First-principles data

the breakup of adsorbed BOC(CF3)(CHC(CF3)(O)) into surface-bound hfac and one B adatom on the iridium (211) surface (hfac: hexafluoroacetylacetonate) was studied in harmonic transition-state theory on optB88-vdW//rev-vdW-DF2 (remark: the same calculation in rev-vdW-DF2 missed its lab check on barriers), where its log10 of the rate constant of the forward reaction in s⁻¹ at 200 °C equals 1.0, its log10 of the rate constant of the forward reaction in s⁻¹ at 300 °C equals 3.1, its log10 of the rate constant of the forward reaction in s⁻¹ at 400 °C equals 4.5 and its log10 k_b (s⁻¹ per site, unit coverages) at 300 °C equals 6.6. the formation of MoONCl* and H* from MoO(NH)Cl* on the Mo/N-terminated β-Mo2N(001) slab was studied in harmonic transition-state theory on optB88-vdW//rev-vdW-DF2 (remark: the same calculation in rev-vdW-DF2 missed its lab check on barriers), where its log10 of the rate constant of the forward reaction in s⁻¹ at 200 °C equals 3.9, its log10 of the rate constant of the forward reaction in s⁻¹ at 300 °C equals 5.5, its log10 of the rate constant of the forward reaction in s⁻¹ at 400 °C equals 6.7 and its log10 k_b (s⁻¹ per site, unit coverages) at 300 °C equals 2.1. Within harmonic transition-state theory on r2SCAN+rVV10//rev-vdW-DF2, PF* dissociation to F* and P* on the Al/Rh-terminated RhAl(110) surface (remark: the same calculation in rev-vdW-DF2 missed its lab check on barriers; the path may rise further; only an estimate, as no saddle converged) is found to have a log10 of the rate constant of the forward reaction in s⁻¹ at 200 °C of 10.2, a log10 of the rate constant of the forward reaction in s⁻¹ at 300 °C of 10.6, a log10 of the rate constant of the forward reaction in s⁻¹ at 400 °C of 10.9 and a log10 k_b (s⁻¹ per site, unit coverages) at 300 °C of 8.2. the reaction PH2* → PH* + H* on Co/Si-terminated CoSi(100) was studied in harmonic transition-state theory on r2SCAN+rVV10//rev-vdW-DF2 (remark: the same calculation in rev-vdW-DF2 missed its lab check on barriers; the slab's lower magnetic state isn't used), where its log10 of the rate constant of the forward reaction in s⁻¹ at 200 °C equals 9.9, its log10 of the rate constant of the forward reaction in s⁻¹ at 300 °C equals 10.5, its log10 of the rate constant of the forward reaction in s⁻¹ at 400 °C equals 11.0 and its log10 k_b (s⁻¹ per site, unit coverages) at 300 °C equals 8.5. the reaction Al(CH3)2ClI* → Al(CH3)2Cl* + I* on Al-terminated Al3Ta(110) was studied in harmonic transition-state theory on optB88-vdW//rev-vdW-DF2 (remark: the same calculation in rev-vdW-DF2 missed its lab check on barriers; an earlier saddle may be higher; only an estimate, as no saddle converged), where its log10 of the rate constant of the forward reaction in s⁻¹ at 200 °C equals 10.2, its log10 of the rate constant of the forward reaction in s⁻¹ at 300 °C equals 10.4, its log10 of the rate constant of the forward reaction in s⁻¹ at 400 °C equals 10.5 and its log10 k_b (s⁻¹ per site, unit coverages) at 300 °C equals 8.9. the reaction CH2C* → CHC* + H* on Mo(321) was studied in harmonic transition-state theory on RPBE//rev-vdW-DF2, where its log10 of the rate constant of the forward reaction in s⁻¹ at 200 °C equals 9.1, its log10 of the rate constant of the forward reaction in s⁻¹ at 300 °C equals 9.9, its log10 of the rate constant of the forward reaction in s⁻¹ at 400 °C equals 10.4 and its log10 k_b (s⁻¹ per site, unit coverages) at 300 °C equals 2.3. H transfer from H2O2* to Me-amd* to form HMe-amd* and OOH* on Rh(111) (HMe-amd: N,N'-dimethylacetamidine, Me-amd: N,N'-dimethylacetamidinate) was studied in harmonic transition-state theory on RPBE//rev-vdW-DF2 (remark: further bonds break past the saddle), where its base-10 logarithm of the per-site forward rate constant in s⁻¹ at 200 °C and unit coverages equals 9.2, its base-10 logarithm of the per-site forward rate constant in s⁻¹ at 300 °C and unit coverages equals 9.7 and its base-10 logarithm of the per-site forward rate constant in s⁻¹ at 400 °C and unit coverages equals 10.1. Within harmonic transition-state theory on rev-vdW-DF2, the surface reaction CH3NCH(a) → CH3N(a) + CH(a) on ZrSi2(021) terminated by Si (cell with c < a < b) (remark: this method missed its lab check on barriers) is found to have a log10 of the rate constant of the forward reaction in s⁻¹ at 200 °C of 3.8, a log10 of the rate constant of the forward reaction in s⁻¹ at 300 °C of 5.3, a log10 of the rate constant of the forward reaction in s⁻¹ at 400 °C of 6.4 and a log10 k_b (s⁻¹ per site, unit coverages) at 300 °C of -4.1.